C adatom on Rh(111), 1.8 C/nm², most stable site by rev-vdW-DF2 -> z(C) − z(top atoms of clean surface) 1.03 angstrom, shortest d(C–Rh) 1.89 angstrom, Bader charge on C -0.36 e
C in place of one Ni atom 0.5 Å below the Ni/Si-terminated NiSi(111) surface, axes b < a < c, C relaxes off the site by rev-vdW-DF2 -> z(C) − z(top atoms of clean surface) 0.33 angstrom, distance of C from the ideal lattice position 1.49 angstrom, shortest d(C–Si) 1.80 angstrom, Bader charge on C -2.28 e, maximum relaxation distance of any host atom 0.86 angstrom
atomic C on the Al/Rh-terminated RhAl(110) surface, 1.3 C atoms/nm², most stable site by rev-vdW-DF2 -> z(C) − z(top atoms of clean surface) 1.03 angstrom, shortest d(C–Rh) 1.86 angstrom, Bader charge on C -0.69 e
C_Si defect in the topmost plane of the Si-terminated (021) surface of ZrSi2, axes c < a < b by rev-vdW-DF2 -> z(C) − z(top atoms of clean surface) -0.68 angstrom, distance of C from the ideal lattice position 0.70 angstrom, shortest d(C–Si) 1.85 angstrom, Bader charge on C -1.93 e, maximum relaxation distance of any host atom 0.19 angstrom
interstitial carbon just below the silicon-terminated (112) surface of tetragonal WSi2, 1.2 C atoms/nm², lowest-energy site within 2.15 Å below the surface by rev-vdW-DF2 -> z(C) − z(top atoms of clean surface) -1.08 angstrom, shortest d(C–Si) 1.83 angstrom, shortest d(C–W) 2.21 angstrom, Bader charge on C -2.02 e
interstitially dissolved C in the subsurface region of CoSi(100) terminated by Co and Si, 1.3 C atoms/nm², lowest-energy site within 2.15 Å below the surface by rev-vdW-DF2 -> z(C) − z(top atoms of clean surface) -1.01 angstrom, shortest d(C–Co) 1.88 angstrom, shortest d(C–Si) 1.99 angstrom, Bader charge on C -1.49 e
C substituting for one Ti atom 4.2 Å beneath the Si-terminated (021) surface of C49-TiSi2, axes a < c < b, C relaxes off the site by rev-vdW-DF2 (remark: the real surface would probably be partly covered by its own adatoms) -> z(C) − z(top atoms of clean surface) -2.75 angstrom, distance of C from the ideal lattice position 1.72 angstrom, shortest d(C–Si) 1.85 angstrom, shortest d(C–Ti) 2.07 angstrom, Bader charge on C -2.28 e, maximum relaxation distance of any host atom 0.24 angstrom
C in place of one Ir atom in the top plane of the Ir(100) surface, C relaxes off the site by rev-vdW-DF2 (remark: the real surface reconstructs, unlike this one) -> z(C) − z(top atoms of clean surface) 0.35 angstrom, distance of C from the ideal lattice position 2.08 angstrom, shortest d(C–Ir) 1.98 angstrom, Bader charge on C -0.50 e, maximum relaxation distance of any host atom 0.20 angstrom
Sc-terminated ScSi(010) with one Si atom 2.1 Å below the surface replaced by C, axes c < a < b by rev-vdW-DF2 -> z(C) − z(top atoms of clean surface) -2.32 angstrom, distance of C from the ideal lattice position 0.36 angstrom, shortest d(C–Si) 2.06 angstrom, shortest d(C–Sc) 2.37 angstrom, Bader charge on C -1.95 e, maximum relaxation distance of any host atom 0.43 angstrom
C in place of one Sc atom 0.2 Å below the Al/Sc-terminated Al3Sc(111) surface, C relaxes off the site by rev-vdW-DF2 (remark: metastable, as a structure with a displaced host atom lies lower) -> z(C) − z(top atoms of clean surface) -1.18 angstrom, distance of C from the ideal lattice position 1.91 angstrom, shortest d(C–Al) 1.99 angstrom, shortest d(C–Sc) 2.31 angstrom, Bader charge on C -2.88 e, maximum relaxation distance of any host atom 0.17 angstrom
C adsorbed on Si-terminated IrSi(011), axes b < a < c, 1.3 C atoms/nm², most stable site by rev-vdW-DF2 -> z(C) − z(top atoms of clean surface) 0.75 angstrom, shortest d(C–Si) 1.85 angstrom, shortest d(C–Ir) 2.19 angstrom, Bader charge on C -1.51 e
C in place of one Ta atom 0.6 Å below the N-terminated ε-TaN(10-11) surface, C relaxes off the site by rev-vdW-DF2 -> z(C) − z(top atoms of clean surface) -0.16 angstrom, distance of C from the ideal lattice position 1.35 angstrom, shortest d(C–N) 1.26 angstrom, Bader charge on C 0.23 e, maximum relaxation distance of any host atom 0.40 angstrom